Computed values

bare (111)-oriented iridium surface, ordered monolayer of the sulfonic acid C12H26O3S (R-SO3H → RSO3* + ½ H2, R = dodecyl), Γ = 3.93 molecules nm⁻², 1/cell / rev-vdW-DF2 (remark: this kind of calculation missed its lab check; such changes were mostly too negative) / change in work function on coating: -0.44 eV
bare AlSb(110) surface, reaction Al(CH3)3(g) → Al(CH3)2* + CH3* (dissociative adsorption; Al(CH3)2 goes to the Sb atom and CH3 to the Al atom) at two bonded surface atoms (bare Al and bare Sb), lateral cell area of 1.61 nm² / rev-vdW-DF2//r2SCAN+rVV10 (remark: r2SCAN+rVV10 missed its lab check on barriers) / activation barrier (from the adsorbed state): 0.12 eV / transition-state energy (relative to the separated reactants): -0.85 eV / reverse barrier: 0.35 eV